A complex of zinc replacing aluminum and zirconium replacing aluminum in aluminum nitride (charge 0) was studied in r2SCAN, where its mean QTAIM charge q(Al) of 2 atoms 4.1 Å from the centre of the defect equals 2.41 e, its q_Bader(N) for one atom 4.3 Å from the defect center equals -2.41 e, its mean QTAIM charge q(Al) of 2 atoms 4.4 Å from the centre of the defect equals 2.42 e and its q_Bader(Al) for one atom 6.3 Å from the defect center equals 2.41 e.
N substituting for O near the a-HfO2/a-InGa3Zn2O8 interface (1.9 Å into the amorphous HfO2 from interface 1, at a site bonded to 3 Hf + 1 Zn) was studied in r2SCAN (remark: one site in one model; one charge is only metastable; includes a wider rearrangement of the stack; not converged with the cell's size; the same calculation in HSE06 missed its lab check), where its +4/+3 trap level above the valence band edge of amorphous InGa3Zn2O8 equals 2.18 eV, its +4/-1 trap level above the valence band edge of amorphous InGa3Zn2O8 equals 1.84 eV and its +3/+2 trap level above the valence band edge of amorphous InGa3Zn2O8 equals 2.32 eV.
Randomly distributed Ge_Ir substitutional defects in iridium [No. 225] (2.9 per 100 lattice sites) was studied in LDA on PBEsol geometries, where its DOS at EF equals 0.88 states/(eV atom).
A neutral C atom on As's site in clean GaAs(001)-c(4×4)β, strained by +3.0% in its plane (1.35 nm² cell) was studied in rev-vdW-DF2//r2SCAN+rVV10 (remark: r2SCAN+rVV10 missed its lab check; may include the trapping of the dopant's carrier), where its segregation energy from layer 8 to the surface layer, negative if favorable equals 0.16 eV, its segregation energy from the eighth atomic layer to the second atomic layer (a fourfold site next to two anions) (negative if favourable) equals -0.04 eV, its segregation energy from the eighth atomic layer to the second atomic layer (a threefold site next to one anion) (negative if favourable) equals 0.08 eV, its energy change on moving the substituent from the eighth atomic layer to the fourth (negative if favourable) equals -0.44 eV and its ΔE_seg from layer 8 to layer 6 (negative values favour segregation) equals -0.01 eV.
Within RPBE-D3//r2SCAN+rVV10, Si2H6* on β-Ga2O3(010) fluorinated with 2.9 on-top and 8.7 bridging F per nm² (coverage 0.73 per nm², intact) (remark: not checked against measurements; the surface is metastable, as it has a lower form; at best metastable, as a reacted form is lower in r2SCAN+rVV10) is found to have a binding energy to the surface (negative if bound) of -0.62 eV.
Within HSE06, Mg on Ga's site near the interface of Al2O3 on GaN(0001) (3.5 Å into the GaN from interface 1, the Ga face, (0001), of GaN against Al2O3) (remark: one site in one model; shallow levels aren't counted) is found to have a stable charge state at the VBM of GaN of 1 e and a stable charge state at the CBM of GaN of -1 e.
Within PBEsol, Co migration by the interstitial mechanism in monoclinic ZrO2 [P21/c] (path: the lowest for long-range travel along one line, charge +2) (remark: a change of spin could lower the barrier; a rival form or path lies close; the supercell may bias an open shell's anisotropy; not checked against measurements) is found to have a rate of change of the diffusion barrier with equibiaxial tensile strain in the (001) plane of -97 meV/% and a slope of the hopping barrier versus tensile strain for uniaxial loading along [100] of 23 meV/%.
Within rev-vdW-DF2, S absorbed interstitially just beneath the RhAl(110) surface with Al/Rh termination (1.3 S atoms/nm², most stable site 2.15 to 4.3 Å deep) (remark: metastable, as a structure with a displaced host atom lies lower) is found to have a lowest of the three S normal-mode frequencies in a rigid host of 298 cm⁻¹, a frequency ν of the second stiffest of the three localized S modes with the host held fixed of 389 cm⁻¹ and a highest of the three vibrational frequencies of S (host atoms fixed) of 436 cm⁻¹.
a near-interface V_Ga for SiO2 on polar-face GaN (3.9 Å into the GaN from interface 2, the N face, (000-1), of GaN against SiO2, at a site bonded to 4 N) was studied in r2SCAN (remark: one site in one model; shallow levels aren't counted; the defect moves or rebonds away from this site), where its stable charge state at the VBM of GaN equals 3 e and its stable charge state at the CBM of GaN equals -3 e.
A Si atom (in F2Si; bonded to 2 F, and to 2 O of the surface) of the adsorbed product of the step O-H* + O-SiF3* → (O)2SiF2* + HF (earlier: SiF4 binds at O-H and loses F as HF) on a-SiO2 functionalized with OH at 4.1 groups/nm² (coverage 0.69 per nm²) was studied in r2SCAN+rVV10 (remark: one small patch, and a learned potential made the glass; the surface is metastable, as it has a lower form; the product may have lower forms), where its shortest Si–F bond length equals 1.56 Å, its longest Si–F bond length equals 1.57 Å, its shortest Si(adsorbate)–O(surface) bond length equals 1.61 Å, its largest Si(adsorbate)–O(surface) bond distance equals 1.62 Å and its height relative to the topmost heavy atom of the surface before adsorption equals 0.2 Å.
The reaction PH2* → PH* + H* (decomposition of an adsorbed fragment; the group's H moves to a surface Si atom that is two bonds from its site, and its P atom bonds to a surface Si atom that is two bonds from its site) at the two atoms of one dimer (Si-PH2 and Si-H) on otherwise clean Si(001)-2×1 with its in-plane lattice constant strained by +3.0% (2.51 nm² cell) was studied in RPBE//r2SCAN+rVV10 (remark: r2SCAN+rVV10 missed its lab check on barriers; a bare dimer is flat rather than buckled in some state; a spin crossing wasn't calculated; its electronic state is in doubt; on this stretched face a flat dimer may be lower), where its Ea, largest rise from a local minimum to a saddle point equals 1.15 eV.
Within r2SCAN+rVV10, a free-standing (001) slab of tetragonal (P42/nmc) HfO2 with 6 cation layers (indexed on a 3.6 × 3.6 × 5.2 Å cell, at -1.5% biaxial strain, bare) (remark: not checked against measurements; it may have no barrier to the lower form; only metastable) is found to have a surface stress component parallel to the 4.97 Å lattice vector (positive = tensile) of 3.26 N/m, a surface stress component perpendicular to the 4.97 Å axis (positive in tension) of 3.26 N/m and an absolute value of the shear surface stress τxy with x parallel to the 4.97 Å lattice vector of 6.29 N/m.
Within HSE06//r2SCAN+rVV10, an isolated Ti adatom on monolayer MoS2 under 1.5% biaxial tensile strain (remark: the same calculation in r2SCAN+rVV10 missed its lab check on barriers; the adatom is metastable, as it's lower once it enters or rearranges the surface; it may sink or react before it hops; functionals disagree on its spin) is found to have an Ed (hopping, easiest direction) of 0.409 eV.
the vapor-phase oxidative addition (OA) step Ni(PF3)3 + CH4 → NiH(CH3)(PF3)3 was studied in PBE0-D3(BJ) on a saddle from the learned potential OrbMol-v2 (remark: not checked against measurements; DFT didn't confirm this saddle), where its singlet TS electronic energy with respect to the isolated reactants equals 112.8 kJ mol⁻¹.
Within r2SCAN on HSE06 geometries, a complex of lithium replacing zinc and sodium replacing zinc in zinc(II) oxide (charge -1, spin 1/2, about C1 symmetry, nucleus: O with 2 Zn at 1.99 to 2.01 Å, 1 Li at 2.04 Å and 1 Na at 2.28 Å, with the most spin) (remark: in a test radical the isotropic part was over 25% off the all-electron value) is found to have an isotropic ¹⁷O hyperfine constant A_iso of -63.1 MHz and a uniaxial hyperfine constant b of the oxygen-17 nucleus (A∥ = a + 2b) of -78.6 MHz.
Within rev-vdW-DF2, the transition state for diffusion of O into the Pt(111) surface (the most weakly bound atom of an adsorbed layer of 4.2 O atoms/nm² (2 per cell), with the others left on the surface, between its most stable site on the surface and that up to 2.15 Å deep) is found to have a largest shift in a host atom's position caused by all oxygen atoms in the cell of 0.78 Å and a total strain energy of the substrate in the simulation cell, arising from all its O atoms of 1.91 eV.
Within HSE06 on r2SCAN geometries, an O atom (bonded to 1 Ga and 3 Zn at 1.88 to 2.13 Å) in non-crystalline In–Ga–Zn oxide with [In]:[Ga]:[Zn] = 1:1:2 (defect-free, quenched sample 8) (remark: such values missed their lab check; a learned potential made the glass) is found to have a C_Q (e²qQ/h) of ¹⁷O of -2.18 MHz.
One impact of a neutral 50 eV Ar atom on (0001) face of β-Si3N4 with 6.0 × 10¹⁴ NH2/cm² and 6.0 × 10¹⁴ NH/cm² (incident along the normal, on a line that passes 1.55 Å from H 0.1 Å above the top and 0.40 Å from H 0.8 Å below the top, slab at 0 K, depths below the host's highest atom, negative above it) was studied in r2SCAN molecular dynamics (remark: one trajectory, not a mean), where its projectile kinetic energy at 23.1 fs equals 20.80 eV, its projectile kinetic energy at 30.2 fs equals 11.09 eV, its projectile kinetic energy at 65.7 fs equals 0.89 eV, its projectile kinetic energy at 105.5 fs equals 3.50 eV, its projectile kinetic energy at 146.9 fs equals 4.88 eV and its projectile kinetic energy at 171.7 fs equals 5.13 eV.
V_O defect in the interface region of a-ZrO2 on a-SiO2 (5.7 Å into the amorphous ZrO2 from interface 2, at a site bonded to 3 Zr) was studied in HSE06 (remark: one site in one model; this method missed its lab check), where its +1/0 trap level above the valence band edge of amorphous ZrO2 equals 3.52 eV, its trap level (+1/0) below EC of a-ZrO2 equals 1.55 eV, its +1/0 trap level above the valence band edge of amorphous SiO2 equals 4.08 eV and its trap level (+1/0) below EC of a-SiO2 equals 3.40 eV.
CH3(ads) on Ru(0001) (1.9 CH3C5H4/nm² preadsorbed) (1.59 nm² cell) was studied in r2SCAN+rVV10//rev-vdW-DF2 (remark: the same calculation in rev-vdW-DF2 missed its lab check on clean surfaces; the clean surface's cell may differ in width), where its adsorption energy relative to that on the clean surface (positive = destabilized) equals 0.21 eV.
A Ga atom (bonded to 4 O; 3.26 Å from the defect) at an O vacancy (charge 0; the missing O was bonded to 1 In and 2 Ga; nearest metals Ga at 1.5 Å, In at 1.6 Å, Ga at 2.6 Å, Ga at 3.3 Å and In at 3.4 Å) in indium gallium oxide (amorphous, 1 In per 1 Ga) was studied in LAK on r2SCAN geometries (remark: such values missed their lab check; a learned potential made the glass), where its ⁷¹Ga quadrupolar coupling constant C_Q equals 16.2 MHz.
Within r2SCAN, Zn substituting for Hf near the a-HfO2/a-InGaZnO4 interface (1.3 Å into the amorphous HfO2 from interface 2, at a site bonded to 6 O) (remark: one site in one model; shallow levels aren't counted; includes a wider rearrangement of the stack) is found to have a stable charge state at the a-InGaZnO4 VBM of 2 e and a defect charge state with the Fermi level at the conduction band edge of amorphous InGaZnO4 of -2 e.
a vacant oxygen site near the boundary between the Al2O3 overlayer and arsenic-terminated GaAs(001) (4.7 Å into the amorphous Al2O3 from interface 1, the upper As-terminated (001) face of GaAs against Al2O3, at a site bonded to 2 Al) was studied in HSE06 (remark: one site in one model), where its total spin magnetization in charge state +1 equals 1 μ_B, its nearest Al–Al spacing across the vacancy for q = +1 equals 4.56 Å and its largest atomic Hirshfeld spin population, on Al, charge state +1 equals 0.60 μ_B.
complex of one oxygen vacancy and 2 hydrogen atoms near the a-HfO2/a-Al2O3 interface (0.1 Å into the amorphous Al2O3 from interface 1) was studied in TASK (remark: one site in one model; one charge is only metastable; the passivant doesn't stay bonded at the defect; a nearby site is lower; a lower state of another sort isn't counted; the same calculation in HSE06 missed its lab check), where its +3/+2 trap level above the valence band edge of amorphous HfO2 equals -0.62 eV.